LDA run on Sr₂SeO (space group P4/mmm) (remark: doubtful: it includes the strain energy of another functional's geometry) finished: energy of mixing from SrO and SrSe in the Fm-3m structure = 377.4 meV/atom
GGA-PBE run on BaAlGa (space group P-6m2) finished: elastic Debye temperature = 252.9 K
GGA-PBEsol run on Sc₃Pt₂Au (space group P3̄m1) finished: volume = 17.8 Å³ per atom
GGA-PBEsol run on GeSiC₂ (space group R3m), -3.6% (112̄0) biaxial strain, out-of-plane dimension fixed finished: mean distance to the nearest neighbour = 1.721 Å, shortest distance from C to its first shell of neighbours = 1.549 Å, longest distance from C to its first shell of neighbours = 1.549 Å